{"compound": "V2Pd8Si", "space_group": "No. 71", "method": "r2SCAN", "average atomic basin volume of vanadium from Bader analysis [Å3]": 10.2, "average atomic basin volume of palladium from Bader analysis [Å3]": 16.7, "average atomic basin volume of silicon from Bader analysis [Å3]": 9.2}
{"compound": "Mg2Pd3Zn3", "space_group": "No. 47", "method": "r2SCAN", "hyperbolic bandwidth [eV]": 0.00, "mean imaginary part of the interband dielectric function from 800 to 2500 nm": 27}